calcium nickel silicide Ca$_2$Ni$_2$Si (space group Immm, no. 71) / r2SCAN / DOS(E$_F$) 0.53 per eV per atom
scandium titanium tantalum nitride Sc$_3$TiTa$_3$N$_8$ (space group R-3m, no. 166) / r2SCAN / VLT (10 nm film) 70 % / hyperbolic spectral bandwidth Δ(ħω) 0.00 eV / mean interband ε″ (800–2500 nm) 14
barium ruthenium tungsten oxide Ba$_4$Ru$_2$WO$_{12}$ (space group R3m, no. 160) / r2SCAN / B/G 1.89 / P-wave velocity V$_P$ 5.23 km/s / transverse elastic wave velocity v$_t$ 2.91 km/s / Debye velocity 3.25 km/s / Debye temperature 403 K / minimum lattice contribution to the thermal conductivity 1.1 W m-1 K-1
C$_{13}$H$_8$N$_2$OTe (space group C2, no. 5) / r²SCAN+rVV10 / E$_{form}$ 0.0 eV atom⁻¹
ordered Sr$_{0.5}$Ca$_{0.5}$AgBi (space group P-3m1, no. 164) / HSE06 / calculated E$_{gap}$ with SO coupling 0.00 eV
niobium vanadium selenide NbVSe$_5$ (space group P2$_1$/m, no. 11) / r²SCAN+rVV10 / V NQCC (absolute value) 1.20 MHz / maximum vanadium nuclear quadrupole resonance (NQR) frequency 0.235 MHz
C$_{11}$H$_{14}$N$_2$O$_4$ (space group P2$_1$, no. 4) / r²SCAN+rVV10 / N 2p orbital occupancy per atom 3.4 / N 2p-band center vs. VBM (occupied states) -4.95 eV
strontium plutonium hafnium nitride Sr$_2$PuHfN$_4$ (space group P2/m, no. 10) / r2SCAN / magnitude of the spin contribution to the plutonium magnetic moment in the presence of SOC 3.46 Bohr magnetons / total spin moment (SOC included) 3.84 μB per formula unit
intermetallic La$_2$Rh$_2$Sn (space group C2/c, no. 15) / r2SCAN / Sn 5s orbital occupancy per atom 1.3 / occupied Sn 5s band center relative to the Fermi level -7.89 eV / Sn 5p orbital occupancy per atom 2.7 / occupied Sn 5p band center relative to the Fermi level -2.72 eV
intermetallic LaAl$_6$ (space group P4/nbm, no. 125) / r2SCAN / average La Bader charge 1.20 e / average Al Bader charge -0.20 e
intermetallic Mg$_2$Pd$_3$Au$_2$ (space group C2/m, no. 12) / r2SCAN / B$_0$ 129 GPa
Ba3Ga10GeO20 (space group C2/m) / r2SCAN / b-axis hole mass m$_h$,b 1.9 mₑ / hole mass 18° off [10−1] 27 mₑ / effective mass of holes at 34° to the ab-plane normal 29 mₑ